YTa2Ni2 (space group I4/mmm); RPA@r²SCAN; enthalpy of formation 0.0 eV atom⁻¹
ordered La2Se1.5S0.5Po (space group Cm); r2SCAN meta-GGA; average volume per atom 33 Å³/atom